A Zn atom (bonded to 5 O at 2.00 to 2.29 Å) in amorphous InGaZnO4 (pristine structure from quench run 6) was studied in r2SCAN (remark: such values missed their lab check; a learned potential made the glass), where its C_Q(⁶⁷Zn) equals 9.8 MHz and its asymmetry parameter of the nuclear quadrupole interaction equals 0.74.

acetylacetone (enol) adsorbed on Si(100)-(2×1), with one H on each dimer atom (adsorbed without dissociation, 0.85/nm²) was studied in r²SCAN+rVV10 (remark: not checked against measurements; at best metastable, as a reacted form is lower in r2SCAN+rVV10), where its adsorption energy, defined as E(adsorbate/surface) − E(surface) − E(free adsorbate) equals -0.39 eV.

Within r²SCAN+rVV10, H2 on Ru(0001) precovered with 0.25 ML O in hcp sites, (2×2) cell (adsorbed without dissociation, 0.99/nm²) (remark: partly dissociated, with a bond stretched by over 18%) is found to have a net Bader charge of the adsorbate of -0.02 e and an adsorbate-induced work function change of -0.16 eV.

Within optB88-vdW//r²SCAN+rVV10, the reaction O-H* + Hf(MeCp)2Me2 → O-Hf(MeCp)Me2* + MeCpH (Hf(MeCp)2Me2 = dimethylbis(methylcyclopentadienyl)hafnium) on OH-terminated amorphous SiO2 (4.1 OH nm⁻²) (1.45 nm² of surface per supercell) (remark: not checked against measurements; one patch of a glass that a learned potential made; the slab has a lower form) is found to have an adsorbed-product state energy with respect to the isolated reactants of -1.47 eV, an overall reaction energy, separated reactants to separated products of -0.50 eV and a product desorption energy of 0.97 eV.

a vacuum-separated HfO2 (011) slab containing 8 cation planes and constructed from the non-centrosymmetric orthorhombic structure (space group Pca2_1) (polarization along c, NH substituted for O on both surfaces, 1 per surface per 37 Å² cell) was studied in one-shot HSE06 on r²SCAN+rVV10 orbitals and geometries (remark: not checked against measurements; includes the effect of the field from its faces' net charge; it may have no barrier to the lower form; rough, as the bare film leaves this phase; only metastable), where its reaction energy ΔE per replacement of O with NH on the pristine film, consuming NH3 and releasing H2O (negative if favourable) equals 1.917 eV.

Within r²SCAN (VASP), Tl_Si at a triple Shockley stacking fault (3SSF) of type (5,3) on (0001) in hexagonal silicon carbide (space group P63mc, No. 186) (4H stacking, Zhdanov indices ordered towards the Si face, total charge -1 e) (remark: not checked against measurements; uncertain by about 0.01 eV from the potential step across the fault) is found to have a segregation energy (on the site nearest the fault plane, negative if bound, from the bulk's hexagonal site, from the side of the polar fault on which the guest's energy is lower) of 0.136 eV and a segregation energy (on the lowest site near the fault, negative if bound, from the bulk's hexagonal site, from the side of the polar fault on which the guest's energy is lower) of 0.053 eV.

Within r²SCAN molecular dynamics, one impact of a neutral 25 eV He atom on bare W(100) surface (incident along the normal, on a line that passes 0.35 Å from W 1.5 Å below the top and 1.87 Å from W 3.1 Å below the top, slab at 0 K) (remark: one trajectory, not a mean) is found to have a kinetic energy of the remaining atoms at the end of the simulation (94 fs) of 0.98 eV, a net potential energy gained by the end of the 94 fs simulation of 1.49 eV and an energy transferred to the surrounding solid, modelled by damping, over the full 94 fs trajectory of 0.18 eV.

a free-standing slab model of the anatase (I41/amd) TiO2 (112) surface containing 8 cation layers (clean surface) was studied in r²SCAN+rVV10 (remark: not checked against measurements), where its cation layer 1 effective coordination number (layers numbered from the surface, mean of top and bottom) equals 4.2, its cation layer 2 effective coordination number (layers numbered from the surface, mean of top and bottom) equals 5.9, its cation layer 3 effective coordination number (layers numbered from the surface, mean of top and bottom) equals 6.0 and its cation layer 4 effective coordination number (layers numbered from the surface, mean of top and bottom) equals 6.0.

Within HSE06-D3(BJ)//r²SCAN+rVV10, the reaction O-AlMe2* + O3 → O-AlMe(OOOMe)* (oxidant's insertion; following O-H* + AlMe3 → O-AlMe2* + CH4; the grafted Al is bonded to one O and one OH of the surface) on OH-terminated α-Al2O3(0001) with a bridging-OH coverage of 15.3 per nm² (slab model with a 1.37 nm² lateral cell) (remark: not checked against measurements; its electronic state is in doubt; the surface has already gained unpaired spins) is found to have an adsorption energy before reaction (negative if bound) of -1.31 eV.

the MoSi2(10-11) surface reaction SiBr2Cl2* → SiBr2Cl* + Cl* (hexagonal crystal structure, Si-terminated slab) was studied in harmonic transition-state theory on RPBE//rev-vdW-DF2 (remark: the reactant is unbound in this method, so this means little), where its decadic logarithm of the forward rate coefficient in s⁻¹ at 200 °C equals 1.6, its decadic logarithm of the forward rate coefficient in s⁻¹ at 300 °C equals 3.5 and its decadic logarithm of the forward rate coefficient in s⁻¹ at 400 °C equals 4.8.

Within detailed balance with unit sticking on r²SCAN+rVV10//rev-vdW-DF2, AlCp adsorbed on Al/Sc-terminated Al3Sc(111) (remark: the same calculation in rev-vdW-DF2 missed its lab check on binding energies) is found to have a log10 of the rate constant for desorption in s⁻¹ at 200 °C of -5.7, a log10 of the rate constant for desorption in s⁻¹ at 300 °C of -2.0 and a log10 of the rate constant for desorption in s⁻¹ at 400 °C of 0.5.

the reaction AlH3(N(CH3)3)* → AlH2(N(CH3)3)* + H* on Mo(110) precovered with 5.3 Br per nm² (1.12 nm² cell) was studied in harmonic transition-state theory on rev-vdW-DF2 (remark: this method missed its lab check on clean surfaces' barriers; the layer rearranges into a higher form than its reference, and a lower one may exist; it may split as it lands; may be too fast, as any rise to the separated fragments isn't counted), where its decadic logarithm of the forward rate coefficient in s⁻¹ at 200 °C equals 11.3, its decadic logarithm of the forward rate coefficient in s⁻¹ at 300 °C equals 11.6 and its decadic logarithm of the forward rate coefficient in s⁻¹ at 400 °C equals 11.9.

Within PBEsol, wurtzite-phase AlN (fully relaxed cell) is found to have a lattice parameter a of 3.113 Å and a lattice parameter c of 4.983 Å.